V<sub>2</sub>LaB<sub>2</sub> [No. 139] was studied in HSE06 (remark: doubtful: it includes the strain energy of another functional's geometry), where its formation energy from the elements equals -0.25 eV/atom.

TaPd [R-3m] was studied in SCAN, where its formation energy from the elements equals -0.14 eV/atom.

Within WC, BaPb3O4 [P-62c] is found to have a formation energy from the elements of -1.53 eV/atom.

ordered MnIr<sub>2</sub>Ga<sub>0.5</sub>Al<sub>0.5</sub> [No. 123] was studied in MACE-MPA-0 (machine-learned potential), where its formation energy from the elements equals -0.49 eV/atom.

Within SevenNet-l3i5 (machine-learned potential), TaZnAl2 [I-4m2] is found to have a formation energy from the elements of -0.23 eV/atom.

InCuPdZr [No. 215] was studied in PET-OMAD-S (machine-learned potential), where its formation energy from the elements equals -0.50 eV/atom.

Within HSE06, HgZnSn2Sb4 [Ama2] (remark: doubtful: it includes the strain energy of another functional's geometry) is found to have a formation energy from the elements of -0.04 eV/atom.

Ni<sub>5</sub>GeSi [No. 123] was studied in WC (remark: doubtful: it includes the strain energy of another functional's geometry), where its formation energy from the elements equals -0.38 eV/atom.